DFT results

Task: estimate the r2SCAN+rVV10 result for a GaN(10-10) slab with 9.1 HBr per nm² adsorbed on its originally bare surface (0.99 nm^2 surface supercell) (remark: a rebuilt layer, which a real surface needn't reach; from a provisional projection).
Answer: Br-Ga ICOHP (avg.), added Br attached to 1 Ga -6.52 eV and avg. Br-Ga bond order from ICOBI, added Br on 1 Ga 0.93